Computed values

Compound & Symmetry & Method & Remark & ΔE$_f$ [eV/atom] \\
\hline
tetragonal Pb$_2$Ru$_2$LaSr & P4mm & PBEsol & - & -0.2 \\
tetragonal Al$_2$Co$_3$Ta & P4/mmm & r2SCAN-L & doubtful: it includes the strain energy of another functional's geometry & -0.4 \\
rhombohedral In$_2$CdCs$_4$Cl$_{12}$ & R-3m & r²SCAN & - & -1.8 \\
cubic Fe$_3$Ti & Pm-3m & PBEsol & - & -0.1 \\
orthorhombic IrTaP & Pnma & BLYP & doubtful: it includes the strain energy of another functional's geometry & -0.4 \\
cubic Ga$_2$MoNaF$_6$ & Fm-3m & PBEsol & - & -2.0 \\
C2H6Cl5SeTa & Cmc21 & PET-OMat-S+D3(BJ) (machine-learned potential) & - & -0.8 \\
Ca3IrO6 & Fm-3m & AM05 & doubtful & -1.9 \\
trigonal WSrF$_6$ & P312 & PET-MAD-S 1.6 (machine-learned potential) & - & -3.1 \\
monoclinic Sn$_3$HfO$_8$ & C2/m & r²SCAN & - & -2.4 \\
rhombohedral TiMn$_2$NiO$_6$ & R3 & PBEsol & - & -1.9 \\
monoclinic Ag$_3$Li$_2$KO$_6$ & C2/m & r²SCAN & - & -0.8 \\
orthorhombic Pt$_3$Mg$_5$ & Cmmm & r²SCAN & - & -0.7 \\
rhombohedral Sn$_4$AgAu$_2$ & R-3m & PET-MAD-S 1.6 (machine-learned potential) & - & -0.1 \\
hexagonal PbAl$_2$GaLa$_2$ & P-6m2 & PBEsol & - & -0.5 \\
WRu2Zn & Fm-3m & SCAN & - & -0.2 \\